DFT results

Q: What does rev-vdW-DF2 give for surface-bound WCl<sub>3</sub> on silicon-terminated tetragonal WSi<sub>2</sub>(112)?
A: The closest W(ads)–Si(surf) contact is 2.46 angstrom, the shortest adsorbate-surface W-W bond length is 3.15 angstrom, the closest Cl(ads)–Si(surf) contact is 2.19 angstrom and the largest W-Cl bond length inside the adsorbate is 2.73 angstrom.